{"compound": "Zr3Rh2PdAl3", "space_group": "P-62m", "system": "(10-10) surface plane, film 18.5 angstroms in thickness", "method": "MACE-MPA-0 (machine-learned potential)", "E_surf [J m⁻²]": 1.76}
{"compound": "BeZnGe2As4", "space_group": "I-4", "method": "DFT (LDA)", "effective mass of electrons [m₀]": 0.20}
{"compound": "Pd2CuIn", "space_group": "P3m1", "system": "(11-20) surface, 5.8 Å film", "method": "HISS", "remark": "doubtful", "work function φ [eV]": 4.38}
{"compound": "CoSn4", "space_group": "Ccce", "system": "(110) surface plane, film 10.9 angstroms in thickness", "method": "DFT-PBEsol", "computed bandgap [eV]": 0.00}
{"compound": "davemaoite (CaSiO3)", "space_group": "Pm-3m", "system": "substitutional rhodium on the silicon site (Rh_Si), 1-in-8 replacement", "method": "MACE-MPA-0+D3(BJ) (machine-learned potential)", "substitution energy [eV]": 7.33}
{"compound": "Cs2PtBi2", "space_group": "Cmcm", "method": "vdW-DF-C09", "remark": "doubtful", "hole effective mass (harmonic mean over directions) [m₀]": 1.560}
{"compound": "Sc4VFe3O12", "space_group": "P-1", "method": "DFT-PBEsol", "remark": "doubtful", "mixing enthalpy with respect to Pnma ScVO3 and Pnma ScFeO3 [meV per atom]": -7.506}
{"compound": "MgHg2Zn3Te6", "space_group": "P3m1", "system": "neutral vacant tellurium site (Vac_Te) (site 5 of 6), supercell size: 48 atoms, reference: pure elements", "method": "PET-MAD-S 1.6+D3(BJ) (machine-learned potential)", "E_form [eV]": 1.98}
{"compound": "YHOSe", "space_group": "P2_1/m", "system": "(010) surface plane, film 13.8 angstroms in thickness", "method": "HISS", "computed direct gap E_g,dir [eV]": 3.845}
{"compound": "Sc9Bi3C2N", "space_group": "P-3m1", "method": "DFT-PBEsol", "bulk modulus B [GPa]": 103}
{"compound": "SiGe", "space_group": "C2", "system": "As substituting for Ge (site 2 of 3), 1 in 15", "method": "DFT (r2SCAN)", "substitution energy [eV]": 0.64}
{"compound": "Ti2PtSi2", "space_group": "P4/mbm", "system": "(100) surface plane, film 15.4 angstroms in thickness", "method": "DFT (r2SCAN)", "computed bandgap [eV]": 0.00}
{"compound": "eulytine-type Bi4Ge3O12", "system": "substitutional chromium on the bismuth site (Cr_Bi), 1-in-8 replacement", "method": "DFT-PBEsol", "computed maximum bandgap in the neighbourhood of the Fermi energy [eV]": 1.724, "computed HOMO-LUMO gap [eV]": 1.724, "experiment": "undoped Bi4Ge3O12 (eulytite, I-43d): band gap 4.1 eV (298 K, approximate)"}
{"compound": "Ba2Au", "space_group": "I4/mcm", "method": "DFT-PBEsol", "bulk modulus B [GPa]": 23}
{"compound": "Ni3AsS", "system": "(010) film, about 13 Å thick (on the ordered crystal's own axes), with Se for the outermost S", "method": "hybrid DFT (HSE06)", "DOS near E_F (about ±0.2 eV) [states/eV per atom]": 0.471}
{"compound": "Nb4AlC2As", "space_group": "P-6m2", "method": "DFT-PBEsol", "remark": "without LO-TO splitting", "highest optical phonon frequency at Γ [1/cm]": 638}